{"compound": "interstitial F at the coincidence interface of B20 CoSi(001) with TiN(001)", "system": "one solute atom per 0.77 nm², matched at 4:9 surface cells, rotated by 0°, TiN strained by -2.4% and -2.4%", "method": "r²SCAN", "remark": "not checked against measurements; an idealized interface, with no sites tried inside the TiN; r2SCAN probably overstates its magnetism; may not be fully relaxed; the host has moments that may be an artifact; the interface was relaxed in a higher electronic state", "fracture-surface segregation energy of an interstitial solute relative to bulk CoSi, solute on the CoSi side (negative if bound) [eV]": -6.44}